DFT results

formula, space group, case, method, result
C54 titanium digermanide (100), -, d_slab = 5.0 Å, PBEsol, density of electronic states g(E) within roughly 0.2 eV on either side of the Fermi level 0.717 states/eV per atom
InScZnO₄ (112̄0), R3m, d_slab = 8.5 Å, PBEsol, E_surf 1.12 J m⁻²